DFT results

the aqueous conversion of [Sn(C3H4N2)(OH)(H2O)2]⁺ (distorted seesaw, singlet, ligand bound by 1 ring N, protonated at ring N) to [Sn(C3H4N2)(OH)(H2O)]⁺ (trigonal pyramidal, singlet, ligand bound by 1 ring N, protonated at ring N), balanced by liquid water; ligand, in any protonation state: pyrazole by LC-ωPBE-D3(BJ)/SMD//B3LYP-D4 with no outer waters (remark: not checked against measurements) => standard Gibbs energy change (ΔG°, 25 °C) -6.5 kJ/mol
aqueous conversion of [Sc(HO2)3(H2O)3] (distorted dodecahedral, singlet, ligand bound by 3 O and 2 OH, protonated at O and coordinated O ×2) to [Sc(HO2)3(H2O)2] (pentagonal bipyramidal, singlet, ligand bound by 3 O and 2 OH, protonated at O and coordinated O ×2), balanced by liquid water; ligand, in any protonation state: peroxide by ωB97M-V/SMD//B3LYP-D4 with no outer waters (remark: not checked against measurements) => standard Gibbs energy change (ΔG°, 25 °C) -0.5 kJ/mol
the aqueous conversion of [Ru(C6H5O2)(H2O)4]²⁺ (octahedral, doublet, ligand bound by 1 phenolic O and 1 phenolic OH, protonated at coordinated phenolic O) to [Ru(C6H5O2)(H2O)5]²⁺ (octahedral, doublet, ligand bound by 1 phenolic O, protonated at phenolic O), balanced by liquid water; ligand, in any protonation state: catecholate by ωB97M-V/SMD//B3LYP-D4 with 12 explicit outer waters and a learned potential's vibrations (remark: not checked against measurements; unsure by about 10 kJ/mol) => standard Gibbs energy change (ΔG°, 25 °C) 31.0 kJ/mol
aqueous conversion of [Hf(C2H3O2)2(OH)2(H2O)2] (pentagonal bipyramidal, singlet, ligand bound by 3 carboxyl O) to [Hf(C2H3O2)2(OH)2(H2O)] (pentagonal bipyramidal, singlet, ligand bound by 4 carboxyl O), balanced by liquid water; ligand, in any protonation state: acetate by PBE0-D3(BJ)/SMD//B3LYP-D4 with no outer waters (remark: not checked against measurements) => standard Gibbs energy change (ΔG°, 25 °C) 4.3 kJ/mol
aqueous conversion of [AsO2(HO2)2(OH)]²⁻ (trigonal bipyramidal, singlet, ligand bound by 2 O, protonated at O ×2) to [AsO2(HO2)(O2)]²⁻ (tetrahedral, singlet, ligand bound by 2 O, protonated at O), balanced by liquid water; ligand, in any protonation state: peroxide by LC-ωPBE-D3(BJ)/SMD//B3LYP-D4 with no outer waters (remark: not checked against measurements) => standard Gibbs energy change (ΔG°, 25 °C) 1.0 kJ/mol
aqueous conversion of [MoO2(C2H4NO2)(C2H5NO2)(OH)] (distorted octahedral, singlet, ligand bound by 1 amine N and 2 carboxyl O, protonated at amine N) to [MoO2(C2H4NO2)2] (octahedral, singlet, ligand bound by 2 amine N and 2 carboxyl O), balanced by liquid water; ligand, in any protonation state: glycinate by r2SCAN-D4/SMD//B3LYP-D4 with no outer waters (remark: not checked against measurements) => standard Gibbs energy change (ΔG°, 25 °C) 23.1 kJ/mol
aqueous conversion of [Hf(C2H3O2)(OH)3(H2O)2] (distorted octahedral, singlet, ligand bound by 1 carboxyl O) to [Hf(C2H3O2)(OH)3(H2O)] (octahedral, singlet, ligand bound by 2 carboxyl O), balanced by liquid water; ligand, in any protonation state: acetate by r2SCAN-D4/SMD//B3LYP-D4 with no outer waters (remark: not checked against measurements) => standard Gibbs energy change (ΔG°, 25 °C) 5.5 kJ/mol
aqueous conversion of [In(NH2OH)3(H2O)3]³⁺ (octahedral, singlet, ligand bound by 3 O on N, protonated at amine N ×3) to [In(NH2OH)3(H2O)4]³⁺ (pentagonal bipyramidal, singlet, ligand bound by 3 O on N, protonated at amine N ×3), balanced by liquid water; ligand, in any protonation state: hydroxylamine by ωB97M-V/SMD//B3LYP-D4 with no outer waters (remark: not checked against measurements) => standard Gibbs energy change (ΔG°, 25 °C) 15.3 kJ/mol
aqueous conversion of [Fe(C3H4N2)(OH)(H2O)4]⁺ (octahedral, quintet, ligand bound by 1 ring N, protonated at ring N) to [Fe(C3H4N2)(OH)(H2O)2]⁺ (tetrahedral, quintet, ligand bound by 1 ring N, protonated at ring N), balanced by liquid water; ligand, in any protonation state: pyrazole by ωB97M-V/SMD//B3LYP-D4 with no outer waters (remark: not checked against measurements) => standard Gibbs energy change (ΔG°, 25 °C) 17.3 kJ/mol
aqueous conversion of [Zn(SO4)(OH)(H2O)4]⁻ (octahedral, singlet, ligand bound by 1 sulfuryl O) to [Zn(SO4)(OH)(H2O)3]⁻ (trigonal bipyramidal, singlet, ligand bound by 1 sulfuryl O), balanced by liquid water; ligand, in any protonation state: sulfate by ωB97M-V/SMD//B3LYP-D4 with no outer waters (remark: not checked against measurements) => standard Gibbs energy change (ΔG°, 25 °C) -9.9 kJ/mol
aqueous conversion of [CoCl2(H2O)4] (octahedral, quartet) to [CoCl2(H2O)3] (trigonal bipyramidal, quartet), balancing H2O in the liquid state by ωB97M-V/SMD//B3LYP-D4 with 12 explicit outer waters and a learned potential's vibrations (remark: not checked against measurements; unsure by about 10 kJ/mol) => standard Gibbs energy change (ΔG°, 25 °C) 15.0 kJ/mol
the aqueous conversion of [W(OH)2(H2O)4]²⁺ (octahedral, triplet) to [WO(H2O)5]²⁺ (octahedral, singlet), balanced by liquid water by PBE0-D3(BJ)/SMD//B3LYP-D4 with no outer waters (remark: not checked against measurements) => standard Gibbs energy change (ΔG°, 25 °C) 5.8 kJ/mol
aqueous conversion of [WO(C4H4O6)(OH)2(H2O)] (distorted octahedral, singlet, ligand bound by 1 alcohol O and 1 carboxyl O, protonated at alcohol O and carboxyl O) to [WO(C4H4O6)(OH)2] (octahedral, singlet, ligand bound by 1 alcohol O and 2 carboxyl O, protonated at alcohol O and carboxyl O), balanced by liquid water; ligand, in any protonation state: L-tartrate by r2SCAN-D4/SMD//B3LYP-D4 with no outer waters (remark: not checked against measurements) => standard Gibbs energy change (ΔG°, 25 °C) 3.0 kJ/mol
aqueous conversion of [In(NH3)2(OH)(H2O)3]²⁺ (distorted octahedral, singlet) to [In(NH3)2(OH)(H2O)2]²⁺ (trigonal bipyramidal, singlet), balancing H2O in the liquid state by ωB97M-V/SMD//B3LYP-D4 with no outer waters (remark: not checked against measurements) => standard Gibbs energy change (ΔG°, 25 °C) 9.6 kJ/mol
aqueous conversion of [Ti(C5H7O2)(OH)3(H2O)] (distorted octahedral, singlet, ligand bound by 2 carbonyl O) to [Ti(C5H7O2)(OH)3] (trigonal bipyramidal, singlet, ligand bound by 2 carbonyl O), balanced by liquid water; ligand, in any protonation state: acetylacetonate by PBE0-D3(BJ)/SMD//B3LYP-D4 with no outer waters (remark: not checked against measurements) => standard Gibbs energy change (ΔG°, 25 °C) -0.1 kJ/mol
aqueous conversion of [Cu(C6H4N3)(H2O)4]⁺ (square pyramidal, doublet, ligand bound by 1 ring N) to [Cu(C6H4N3)(H2O)5]⁺ (octahedral, doublet, ligand bound by 1 ring N), balanced by liquid water; ligand, in any protonation state: benzotriazole by r2SCAN-D4/SMD//B3LYP-D4 with no outer waters (remark: not checked against measurements) => standard Gibbs energy change (ΔG°, 25 °C) 1.0 kJ/mol